Computed values

We ran r2SCAN + a Boltzmann size-effect model on Mo2CoB2 (Immm) (single-crystalline, (111) top surface, I ∥ [1-10], specularity parameter p = 0 at all surfaces) (remark: not checked against measurements; its bulk resistivity comes from a calculation that missed its lab check) and found that its film resistivity ρ at t = 5 nm, T = 295 K is 25.6 μΩ·cm, its film resistivity ρ at t = 10 nm, T = 295 K is 21.4 μΩ·cm and its film resistivity ρ at t = 20 nm, T = 295 K is 19.2 μΩ·cm.
We ran r²SCAN on a Ga atom (neighbours O at 1.85, 1.86, 1.86 and 1.93 Å; nearest metal In at 3.05 Å; 2.41 Å from the defect) at an O vacancy (charge +2; the missing O was bonded to 1 In and 2 Ga; nearest metals Ga at 2.1 Å, In at 2.2 Å, Ga at 2.4 Å, Zn at 3.0 Å and Ga at 3.0 Å) in non-crystalline InGaZnO4 formed by cooling at 270 kelvin per picosecond (remark: not checked against measurements; a learned potential made the glass; includes a lasting rearrangement of the glass; without the cell's charged background, about 0.2 eV higher per unit of positive charge; with the core hole its sign may differ) and found that its Ga 1s binding energy shift in the initial-state approximation, relative to the Ga mean in the pristine film is 0.52 eV and its initial-state contribution to the Ga 1s binding energy shift, referenced to the same atom with no defect present is 0.26 eV.
When an interstitial H atom beneath the tetragonal WSi2(112) surface with Si termination (9.7 H/nm² adlayer (8 per cell), weakest-bound atom placed in its most stable position at most 2.15 Å beneath the surface, all others adsorbed) is calculated with BEEF-vdW on rescaled rev-vdW-DF2 geometries (remark: the same calculation in rev-vdW-DF2 missed its lab check on pure metals), the E − E(H on surface) is 1.23 eV.
We ran transition-state theory on optB88-vdW//r2SCAN+rVV10 on the reaction NH2* + BuCCH → C6H9* + NH3 (BuCCH = 1-hexyne) on amorphous Si3N4 with surface densities of 4.3 NH2 and 4.3 NH per nm² (surface cell area 1.16 nm², p = 10 Pa) (remark: r2SCAN+rVV10 missed its lab check on sticking probabilities; its edge-sharing tetrahedra may be unusually reactive; one patch of a glass that a learned potential made; the slab has a lower form; with estimated vibrations) and found that its log10(k/s⁻¹) from the adsorbed state at 250 °C is -6.4.
When the addition MoOF4(g) + NH3(g) → Mo(NH2)(OH)F4(g) is calculated with PW6B95-D3(BJ)//ωB97X-D3(BJ) (remark: not checked against measurements), the enthalpy of reaction at 298 K is 55.0 kJ/mol.
When an O atom (bonded to 1 Ga and 3 Zn; 3.11 Å from the defect) at an O vacancy holding one H (charge -1; as H on metal; the missing O was bonded to 2 Ga and 2 Zn; nearest metals Ga at 1.3 Å, Zn at 1.8 Å, Zn at 2.0 Å, Zn at 3.1 Å and Ga at 3.6 Å) in In-Ga-Zn oxide (amorphous, 1:3:6 metal atomic ratio) is calculated with HSE06 on r2SCAN geometries (remark: such values missed their lab check; a learned potential made the glass; metals trap two of the electrons, and in HSE06 such forms are almost never as stable as charge +1; includes a lasting rearrangement of the glass), the C_Q (e²qQ/h) of ¹⁷O is 2.42 MHz.
When the elementary step MoO(NH2)Cl3* → MoOCl3* + NH2* on the Mo/N termination of β-Mo2N(001) is calculated with RPBE//rev-vdW-DF2 (remark: this method puts whole depositions too far uphill), the energy change of the surface reaction, each species adsorbed on its own is 0.01 eV.
We ran r²SCAN on hafnium on the indium site with added hydrogen near the interface of a-Al2O3 on a-In3GaZn2O8 (z = 2.4 Å into amorphous In3GaZn2O8, with z = 0 at interface 1) (remark: one site in one model; not checked against measurements) and found that its E_bind (> 0 if bound) relative to interstitial H 5.3 Å into amorphous In3GaZn2O8, EF at VBM (a-In3GaZn2O8) is -0.54 eV, its binding energy of H relative to interstitial H at 5.3 Å into the amorphous In3GaZn2O8, positive for bound, EF at the a-In3GaZn2O8 midgap is -0.54 eV and its binding energy of H relative to interstitial H at 5.3 Å into the amorphous In3GaZn2O8, positive for bound, EF at the a-In3GaZn2O8 CBM is -0.54 eV.